Simulation summary

| crystal | space group | case | functional | E_surf [J/m²] |
|---|---|---|---|---|
| (11-20) lutetium monotelluride surface | P6_3/mmc, hexagonal | film 10.0 angstroms in thickness | PET-OMAD-S (machine-learned potential) | 0.7 |
| (0001) HfSn2 surface | P6_222, hexagonal | film 7.7 angstroms in thickness | PBE | 1.2 |
| HfSnS4 | Imma | (110) surface, 7.7 Å film | PET-MAD-S 1.6 (machine-learned potential) | 0.5 |
| (11-20) ordered TiPtGe0.5Si0.5 surface | R3m, rhombohedral | film 8.3 angstroms in thickness | PBEsol | 2.2 |